DFT results

| Formula | Space group | Case | Functional | Result |
|---|---|---|---|---|
| Rb₂Cu₂TeS | P2₁/m | - | r²SCAN | ρ 3.97 g cm⁻³; ΔE vs. competing phases 68 meV per atom; E_coh 3.14 eV per atom |
| BaSrPt2O6 | P31m | - | r²SCAN | heat of formation -1.71 eV per atom |
| SrCaAlTaO₆ | F4̄3m | (110) face | r²SCAN | surface formation energy 1.64 J/m2 |
| beta-Li3TaO4 | C2/c | interstitial H | derived from the study of a defect (r2SCAN, against HSE06's band edges), and from the study of self-trapping (r2SCAN, with the carrier's self-interaction removed) | reaction energy for replacement of a hole by a proton -1.29 eV |